First-principles data

Calculations on pyrochlore Y2Mn2O7 (face: (1 1 1)) with r²SCAN+rVV10 yield an E_surf of the energetically most favourable (111) termination of 1.64 J m-2 and an electron work function ϕ of the (111) facet in its energetically favoured termination of 4.35 eV.
Calculations on rhombohedral YMoF6 (space group R-3) with r²SCAN+U yield a modulus of rigidity of 14 GPa and a modulus of elasticity of 23 GPa.